Computed values

Task: estimate the ωB97M-V//ωB97X-D3(BJ) result for the gas-phase reaction e + Cd(OH) → OH⁺ + Cd + 2e (remark: not checked against measurements).
Answer: minimum energy thermochemically required for the reaction at 0 K 14.38 eV

Q: What does transition-state theory on optB88-vdW//r2SCAN+rVV10 give for HfCl4 adsorbed on a full inhibitor layer of iodoethane (bound by EtI → C2H5* + I*; 1.7 per nm²) on non-crystalline HfO2 with 6.7 surface OH groups per square nanometer (supercell area of 1.19 nm²) (remark: not checked against measurements; one patch of a glass that a learned potential made; with estimated vibrations)?
A: The activation energy for molecular desorption from the Arrhenius equation at 250 °C is 1.63 eV, the log10(k_des/s⁻¹) for molecular desorption at 150 °C is -1.3, the log10(k_des/s⁻¹) for molecular desorption at 250 °C is 2.5 and the log10(k_des/s⁻¹) for molecular desorption at 350 °C is 5.0.

Task: estimate the r2SCAN+rVV10 result for a surface Si atom (bonded to H, 4 Ni and Si; 0.1 Å above the adsorbate-free surface's top heavy atom) beside reacted GeH4 (split into GeH3 (on Ni and Si) and H (on Si)) on clean NiSi(010) (Pnma setting, b the shortest axis) (surface coverage 0.89 nm⁻²) (remark: the thin slab distorts; the surface is metastable, as it has a lower form; other products may be lower).
Answer: r(Si-H) 1.50 Å, shortest Si–Ni bond length 2.27 Å, distance from Si to its farthest bonded Ni neighbor 2.46 Å and d(Si–Si) 2.46 Å

Q: What does r2SCAN give for a Zn atom (bonded to 4 O; 3.28 Å from the defect) at an O vacancy (charge 0; the missing O was bonded to 4 In; nearest metals In at 2.1 Å, In at 2.2 Å, In at 2.6 Å, In at 2.7 Å and Zn at 3.3 Å) in indium zinc oxide (amorphous, 5 In per 1 Zn) (remark: not checked against measurements; a learned potential made the glass; the structure isn't a minimum in HSE06; with the core hole its sign may differ)?
A: The initial-state Zn 1s core-level shift (CLS) from the mean Zn binding energy in the defect-free film is 0.08 eV and the ΔEB(Zn 1s, initial state) with respect to the same site in the defect-free cell is -0.18 eV.

Task: estimate the HSE06 on r2SCAN geometries result for a Ga atom (bonded to 4 O; 3.44 Å from the defect) at interstitial H (charge +1; as a hydroxyl; nearest metals Ga at 2.3 Å, In at 2.5 Å, In at 2.8 Å, In at 3.1 Å and Zn at 3.2 Å) in a-InGaZnO4 obtained at a quenching rate of 3 K ps⁻¹ (remark: such values missed their lab check; a learned potential made the glass; the sign means little, as η is near 1).
Answer: ⁷¹Ga quadrupolar coupling constant C_Q -23.1 MHz

Task: estimate the PBEsol ΔSCF on r2SCAN+rVV10 geometries result for a surface Si atom (bonded to 4 Co and 2 Si, and to N of the adsorbate; 1.3 Å below the adsorbate-free surface's top heavy atom) beside reacted NF3 (split into N (on Co and Si) and 3 × F (on Si)) on bare CoSi2(111), ending in a Si-Co-Si trilayer (coverage 0.91 per nm²) (remark: its lab check passed, but had no case like this; other products may be lower).
Answer: Si 2p3/2 BE (vs. EF, one-point calibration to experiment) 100.02 eV and Si 2p3/2 BE shift from the substrate signal 0.45 eV

Task: estimate the rev-vdW-DF2 result for cyclo-C(C)CHCHCHCH adsorbed on Ru(0001).
Answer: net Bader charge of the adsorbate -0.78 e, work function change upon adsorption at one adsorbate per 1.02 nm² -0.69 eV and highest unscaled harmonic adsorbate frequency ω_max 3098 cm-1

Task: estimate the r2SCAN+rVV10//rev-vdW-DF2 result for the loss of one H atom from adsorbed CH2C(CH)OH to the Ni(111) surface, leaving CHC(CH)OH* and H* (remark: not checked against measurements).
Answer: ΔrE for separately adsorbed species -0.09 eV

Q: What does PBEsol ΔSCF on r2SCAN geometries give for zirconium on the gallium site (Zr_Ga) in wurtzite GaN (P63mc) (charge +1, atom: N with 4 Ga at 1.96 to 1.99 Å, 3.1 Å from the defect) (remark: such values missed their lab check)?
A: The ΔEB(N 1s) relative to the perfect crystal is 0.49 eV.

Task: estimate the a collision-limit estimate on CCSD(T)//PBE0-D3(BJ) result for the gas-phase reaction TaCl4(Me-amd) → TaCl4 + Me-amd (Me-amd: N,N'-dimethylacetamidinato) (remark: not checked against measurements; the program warned about an electronic state).
Answer: log10 of an upper bound on the high-pressure rate constant in s⁻¹ at 200 °C -25.8, log10 of an upper bound on the high-pressure rate constant in s⁻¹ at 300 °C -17.8 and log10 of an upper bound on the high-pressure rate constant in s⁻¹ at 400 °C -12.2

Task: estimate the r2SCAN+rVV10 result for a free-standing (111) film of 2 cation layers cut from polar orthorhombic (Pca21) ZrO2 (polar axis c, bare) (remark: not checked against measurements; includes the effect of the field from its faces' net charge).
Answer: slab energy in excess of the bulk crystal divided by the total area of both surfaces 1.452 J/m^2 and energy above the bulk monoclinic (P21/c) polymorph 1071.8 meV per cation

Task: estimate the rev-vdW-DF2 result for MoH2Cp2 adsorbed on Mo(110) precovered with 11.4 NH per nm² (A = 1.75 nm²) (remark: it may split as it lands).
Answer: longest Mo-C bond length in the adsorbate 2.34 Å, d_max(C-C) within the adsorbate 1.44 Å and adsorbate Mo–H bond length 1.70 Å

Task: estimate the ωB97M-V/SMD//B3LYP-D4 with 12 explicit outer waters result for aqueous [Mn(NH3)4(H2O)2]³⁺ (octahedral, quintet).
Answer: intrinsic atomic orbital charge summed over the explicit outer waters 0.53 e

Q: What does a collision-limit estimate on ωB97M(2)//PBE0-D3(BJ) give for the gas-phase reaction ZnCl(StBu) → ZnCl + StBu (remark: not checked against measurements)?
A: The log10 of an upper bound on the high-pressure rate constant in s⁻¹ at 200 °C is -18.6, the log10 of an upper bound on the high-pressure rate constant in s⁻¹ at 300 °C is -12.2 and the log10 of an upper bound on the high-pressure rate constant in s⁻¹ at 400 °C is -7.6.

Task: estimate the r2SCAN + T-matrix and Boltzmann transport result for boron on the magnesium site (B_Mg) in periclase (MgO) (charge state +1, off-center B, free-carrier scattering neglected, defect concentration 1×10²⁰ cm⁻³, 300 K, RTA) (remark: this method missed its lab check on dopants that give free carriers; the defect's scattering is probably a little low).
Answer: phonon frequency at 50% thermal conductivity accumulation 5.3 THz and phonon mean free path ℓ at which the normalised accumulated κ is 50% 36 nm

Task: estimate the scalar-relativistic r2SCAN result for an isolated pair of neutral F and Hf atoms (lowest electronic state found, relative to the separate atoms) (remark: not checked against measurements).
Answer: pair interaction energy at an interatomic distance of 0.5 Å 939.3 eV, pair interaction energy at an interatomic distance of 0.6 Å 509.7 eV and pair interaction energy at an interatomic distance of 0.7 Å 282.2 eV